HgCrO4 (Cmcm) | DFT-r2SCAN | wavenumber of the most intense infrared band: 785 cm⁻¹ | integrated IR intensity (strongest peak): 2090 km/mol | total integrated IR intensity: 4775 km/mol | highest polar longitudinal optical phonon frequency: 994 cm⁻¹
W2AgBaO8 (P-1) | r2SCAN and HSE06 | wavenumber of the most intense infrared band: 577 cm⁻¹ | integrated IR intensity (strongest peak): 3491 km/mol | total integrated IR intensity: 11315 km/mol | highest polar longitudinal optical phonon frequency: 944 cm⁻¹
ZnCaSrSb2 (Cmc21) | r2SCAN+rVV10 and r2SCAN | wavenumber of the most intense infrared band: 163 cm⁻¹ | integrated IR intensity (strongest peak): 278 km/mol | total integrated IR intensity: 1119 km/mol | highest polar longitudinal optical phonon frequency: 243 cm⁻¹
dolomite-type MgSnB2O6 | DFT-r2SCAN | wavenumber of the most intense infrared band: 1246 cm⁻¹ | integrated IR intensity (strongest peak): 5118 km/mol | total integrated IR intensity: 8131 km/mol | highest polar longitudinal optical phonon frequency: 1413 cm⁻¹
FeSnF6 (P-1) | r2SCAN+U and HSE06 | wavenumber of the most intense infrared band: 546 cm⁻¹ | integrated IR intensity (strongest peak): 386 km/mol | total integrated IR intensity: 1861 km/mol | highest polar longitudinal optical phonon frequency: 640 cm⁻¹
Eu2H3Cl (P-3m1) | PBEsol+U | wavenumber of the most intense infrared band: 515 cm⁻¹ | integrated IR intensity (strongest peak): 6451 km/mol | total integrated IR intensity: 10528 km/mol | highest polar longitudinal optical phonon frequency: 1101 cm⁻¹
AuK2Sb (Cmcm) | r2SCAN+rVV10 and r2SCAN | wavenumber of the most intense infrared band: 157 cm⁻¹ | integrated IR intensity (strongest peak): 72.1 km/mol | total integrated IR intensity: 336 km/mol | highest polar longitudinal optical phonon frequency: 191 cm⁻¹
Nd3InS6 (Pnnm) | DFT-r2SCAN | wavenumber of the most intense infrared band: 195 cm⁻¹ | integrated IR intensity (strongest peak): 1204 km/mol | total integrated IR intensity: 5281 km/mol | highest polar longitudinal optical phonon frequency: 388 cm⁻¹
PdCaSeO6 (P312) | DFT-r2SCAN | wavenumber of the most intense infrared band: 510 cm⁻¹ | integrated IR intensity (strongest peak): 2722 km/mol | total integrated IR intensity: 5433 km/mol | highest polar longitudinal optical phonon frequency: 710 cm⁻¹
BaCaCrF7 (P2/c) | r2SCAN+U and HSE06 | wavenumber of the most intense infrared band: 530 cm⁻¹ | integrated IR intensity (strongest peak): 251 km/mol | total integrated IR intensity: 2654 km/mol | highest polar longitudinal optical phonon frequency: 625 cm⁻¹
NdO3H3 (P63/m) | DFT-r2SCAN | wavenumber of the most intense infrared band: 146 cm⁻¹ | integrated IR intensity (strongest peak): 1280 km/mol | total integrated IR intensity: 2867 km/mol | highest polar longitudinal optical phonon frequency: 3805 cm⁻¹
KCu2VS4 (Ama2) | DFT-r2SCAN | wavenumber of the most intense infrared band: 484 cm⁻¹ | integrated IR intensity (strongest peak): 243 km/mol | total integrated IR intensity: 1083 km/mol | highest polar longitudinal optical phonon frequency: 497 cm⁻¹